r2SCAN run on K substituting for Ta in amorphous Ta2N, average over sites (remark: not checked against measurements; a learned potential made the glass; some hops differ from the host atom's; only 1 site gave a value; sites were chosen for an easy hop of the host's atom) finished: energy gained on bringing a Ta vacancy from far away to a neighbouring site = 2.73 eV
transition-state theory on optB88-vdW//r2SCAN+rVV10 run on Cu2O(100) with bridging OH at an areal density of 5.6/nm², standing in for copper's native oxide, reaction H2 → H* + H*, in-plane cell area 1.43 nm², pressure of the gas 10 Pa (remark: r2SCAN+rVV10 missed its lab check on barriers; a higher saddle may lie on the way; a lower path may exist; with estimated vibrations) finished: log10 of the first-order rate constant for reaction of the adsorbed species, in s⁻¹, at 250 °C = -4.3
r2SCAN+rVV10 run on NH2 adsorbed on Si(100)-(2×1), with one NH2 and one H on each dimer, and every NH2 on the same side of the row, molecular adsorption, coverage 0.85 nm⁻² (remark: at best metastable, as a reacted form is lower in r2SCAN+rVV10; a bond of the surface opens; some Bader basins are ill defined) finished: Bader net charge on the adsorbed molecule or its fragments = -0.80 e
HSE06 on r2SCAN geometries run on amorphous oxide with a metal composition of In:Ga:Zn = 2:1:2, O atom (bonded to 3 In and 1 Zn; 3.04 Å from the defect) at an O vacancy (charge 0; the missing O was bonded to 3 In and 1 Ga; nearest metals Ga at 1.8 Å, In at 2.0 Å, In at 2.4 Å, In at 2.5 Å and Ga at 3.5 Å) (remark: such values missed their lab check; a learned potential made the glass) finished: ¹⁷O quadrupolar coupling constant C_Q = 3.33 MHz
PBEsol ΔSCF on r2SCAN+rVV10 geometries run on hydroxylated m-HfO2(-111) with terminal and bridging OH coverages of 2.3 and 2.3 nm⁻², surface Hf atom (bonded to 6 O, and to O of the adsorbate; 1.6 Å below the adsorbate-free surface's top heavy atom) beside the adsorbed product of the step (O)2HfCl2* + H2O → (O)2HfCl(OH)* + HCl (earlier: HfCl4 binds at O-H and loses Cl as HCl, then the grafted group loses Cl as HCl to another O-H), at a coverage of 0.76/nm² (remark: its lab check passed, but had no case like this; its calibration, in a metal, may not carry over; the product may have lower forms; less sure for a transition metal in a compound) finished: Hf 4f7/2 XPS peak position on a binding-energy scale zeroed at the adsorbate-free surface's vacuum level and calibrated with one measured line = 21.26 eV
transition-state theory on rev-vdW-DF2//r2SCAN+rVV10 run on bare (111) face of copper, reaction HfCp(NMe2)3 → C11H22HfN3* + H* (by C-H scission; HfCp(NMe2)3 = (cyclopentadienyl)tris(dimethylamido)hafnium) at a full inhibitor layer of 2,2,6,6-tetramethyl-3,5-heptanedione (enol) (bound by Hthd → C11H19O2* + ½ H2; 1.3 per nm²), less one molecule per cell,, in-plane cell area 1.48 nm², pressure of the gas 10 Pa (remark: not checked against measurements; a product has no bond to the surface, and might desorb; assumes that the H is carried off; the inhibitors move aside, over an unknown barrier; with estimated vibrations) finished: log10 of the net rate per site in s⁻¹ at 150 °C, for this reaction in the absence of competing ones = 4.0, log10 of the net rate per site in s⁻¹ at 250 °C, for this reaction in the absence of competing ones = 3.1, log10 of the net rate per site in s⁻¹ at 350 °C, for this reaction in the absence of competing ones = 2.2
PBEsol at r2SCAN's lattice run on zinc-blende Si0.5Ge0.5, boron interstitial (B_{i}), ordered alloy, charge state -1, Cs symmetry (remark: the defect has a further local mode, which wasn't calculated; may depend on the cell's size and k-points) finished: interatomic distance d_B–Si from the defect B, averaged over 3 adjacent Si atoms = 2.057 Å
PBEsol on rescaled r2SCAN geometries run on AlIr (No. 221), Cl trapped at a vacancy of Al, Cl coordination: 8 Ir + 6 Al, vacancy E_f included, Cl ref.: HCl with H2 evolved, Al ref.: pure element (remark: not checked against measurements; the real crystal is probably full of vacancies, unlike this ideal one) finished: solution energy E_sol excluding zero-point energy = 6.01 eV, heat of solution with the ZPE correction calculated in r2SCAN = 6.00 eV
scalar-relativistic r2SCAN run on an isolated pair of neutral Ar and Ta atoms, lowest electronic state found, positive if the Ta end is positive finished: electric dipole moment at an internuclear distance of 3.5 Å = -0.68 D
r2SCAN run on a-InGaZnO4 (cooling rate 270 K/ps), In atom (bonded to 5 O; 1.83 Å from the defect) at an O vacancy (charge +2; the missing O was bonded to 3 In and 1 Zn; nearest metals In at 1.8 Å, Zn at 2.2 Å, In at 2.4 Å, In at 2.6 Å and Zn at 3.3 Å) (remark: such values missed their lab check, which had only other elements; a learned potential made the glass; includes a lasting rearrangement of the glass) finished: C_Q (e²qQ/h) of ¹¹⁵In = 216 MHz, quadrupolar asymmetry parameter ηQ = 0.88
r2SCAN+rVV10 run on H-covered GaN(0001), with one Al atom in the nearest like top site that isn't bonded to the site, reaction H* + H* → H2(g) (recombinative desorption) at two neighbouring top atoms (Ga-H and Ga-H), H on three top atoms in four, 1.05 nm² cell finished: d(H–H) at the TS (bond formed) = 0.78 Å, TS bond length of the shorter of the two Ga–H bonds that are cleaved = 2.39 Å, TS bond length of the longer of the two Ga–H bonds that are cleaved = 2.43 Å, lower bound on the imaginary vibrational wavenumber of the transition state = 399 cm-1
HSE06 run on zinc-blende gallium arsenide (No. 216), lithium incorporated on the gallium sublattice (Li_{Ga}) finished: nearest-neighbor Li-As distance (charge state -1) = 2.39 Å, Li displacement from the ideal lattice site, charge state -1 = 0.13 Å
HSE06 run on a vacancy of Sn in free-standing monolayer SnSe (puckered) (remark: an unsure charge correction; such values missed their lab check) finished: (0/2+) charge transition level above the VBM = -0.18 eV, (0/2+) charge transition level below the CBM = 1.78 eV, Fermi-level position of the +2/0 charge-state transition, with the vacuum level as zero = -4.95 eV
HSE06 ΔSCF on r2SCAN+rVV10 geometries run on amorphous Al2O3 with 7.2 F per nm², surface Al atom (bonded to 2 F and 2 O, and to C of the adsorbate; 1.0 Å below the adsorbate-free surface's top heavy atom) beside intact adsorbed InMe3, coverage 0.90 per nm² (remark: its lab check passed, but had no case like this; one small patch, and a learned potential made the glass; the surface is metastable, as it has a lower form; its calibration, in a metal, may not carry over; at best metastable, as a reacted form is lower; a bond of the surface opens) finished: Al 2p3/2 XPS peak position on a binding-energy scale zeroed at the adsorbate-free surface's vacuum level and calibrated with one measured line = 81.02 eV
ωB97M-V//ωB97X-D3(BJ) run on IrOCl3⁻ + Cl dissociation channel of isolated IrOCl4⁻ (remark: not checked against measurements; a ground state's spin is unsure) finished: dissociation energy D_0 = 2.22 eV
HSE06 run on ordered Ga0.125Al0.875N (No. 8), zirconium incorporated on the gallium sublattice (Zr_{Ga}), alloy with an ordered atomic arrangement (remark: a lower state may be missing; this method missed its lab check on levels) finished: free-to-bound emission linewidth at 300 K (hole capture in charge state 0) = 0.62 eV